Computed values

Sc5FeZn4 (space group No. 123), Cd at the Zn position (next to 8 Sc and 6 Zn), 1 in 16
functional: r2SCAN
lattice constant a: 3.265 Å
lattice constant c: 16.79 Å
mean distance from the doped site to its 14 nearest neighbours: 3.112 Å
change in volume per atom: 0.917 %